Calculated properties

Compound & Symmetry & System & Functional & Remark & Result \\
\hline
MgLa2CrO6 & R-3 & ε_biax = +1.6% in the (0001) plane & r2SCAN & - & electronic DOS in a window of about ±0.2 eV centered on the Fermi energy 0.515 states/eV per atom; spin polarisation of the electronic states near the Fermi level 100 %; maximum local spin moment 2.060 Bohr magnetons; strain energy Es 6.048 meV per atom; average in-plane stress (σxx + σyy)/2 (tensile > 0) 5.308 GPa \\
Na2TaBr6 & Fm-3m & - & r2SCAN & - & electronic DOS in a window of about ±0.2 eV centered on the Fermi energy 0.889 states/eV per atom \\
MoRh6Sn & P4/mmm & - & MGGAC & - & electronic DOS in a window of about ±0.2 eV centered on the Fermi energy 0.582 states/eV per atom \\
HfZrSiGe & P2_1/m & - & PBEsol & - & electronic DOS in a window of about ±0.2 eV centered on the Fermi energy 0.293 states/eV per atom \\
In3BN2P2 & P3m1 & -3.6% biaxial (0001) strain at constant perpendicular cell length & r2SCAN & - & electronic DOS in a window of about ±0.2 eV centered on the Fermi energy 0.097 states/eV per atom; strain energy Es 35.09 meV per atom; average in-plane stress (σxx + σyy)/2 (tensile > 0) -9.608 GPa \\
Ge2Te & Cmcm & using the Si2Te cell parameters & mBEEF & - & electronic DOS in a window of about ±0.2 eV centered on the Fermi energy 0.118 states/eV per atom \\
Nb2MoS2Se4 & P3m1 & under uniaxial strain of +2.4% in the [11-20] direction & rev-vdW-DF2 & - & electronic DOS in a window of about ±0.2 eV centered on the Fermi energy 0.617 states/eV per atom; strain energy Es 4.797 meV per atom; σ (uniaxial, tension positive) 3.058 GPa \\
ScPtAgAl & F-43m & using the ScPtCuAl cell parameters & WC & - & electronic DOS in a window of about ±0.2 eV centered on the Fermi energy 0.448 states/eV per atom; average electron speed at the Fermi level 5.741 10⁵ m/s \\
Na2ScRuO6 & Fm-3m & - & r2SCAN & - & electronic DOS in a window of about ±0.2 eV centered on the Fermi energy 0.329 states/eV per atom \\
CdCr2VO6 & R3 & - & r2SCAN & doubtful: the run may have ended in a false, metastable or unconverged electronic or spin state & electronic DOS in a window of about ±0.2 eV centered on the Fermi energy 0.427 states/eV per atom; spin polarisation of the electronic states near the Fermi level 100 % \\
Zn3PdGa3Sn2 & P-62m & - & r2SCAN & doubtful: it relaxed to a cell whose proportions differ from the given one's by over 8% & electronic DOS in a window of about ±0.2 eV centered on the Fermi energy 0.375 states/eV per atom \\
Zr3GeP & Cmcm & - & r2SCAN & - & electronic DOS in a window of about ±0.2 eV centered on the Fermi energy 0.618 states/eV per atom; polycrystalline shear modulus in the Voigt-Reuss-Hill approximation 55.88 GPa; VRH Young's modulus 145.8 GPa; polycrystalline Poisson's ratio ν (Hill average) 0.305; longitudinal sound speed in the polycrystalline material 5.651 km/s; polycrystalline transverse sound velocity 2.993 km/s \\
CoNiInSb & Pmma & - & LDA & - & electronic DOS in a window of about ±0.2 eV centered on the Fermi energy 0.810 states/eV per atom; spin polarisation of the electronic states near the Fermi level -29.52 %; maximum local spin moment 0.258 Bohr magnetons \\
CrVHfN3 & P3m1 & - & LDA & - & electronic DOS in a window of about ±0.2 eV centered on the Fermi energy 0.534 states/eV per atom; spin polarisation of the electronic states near the Fermi level 4.53 %; maximum local spin moment 1.876 Bohr magnetons \\
Ru3AgCu2 & P3m1 & - & LDA & - & electronic DOS in a window of about ±0.2 eV centered on the Fermi energy 1.063 states/eV per atom \\
NbSn2S6 & R-3 & - & LDA & - & electronic DOS in a window of about ±0.2 eV centered on the Fermi energy 0.269 states/eV per atom \\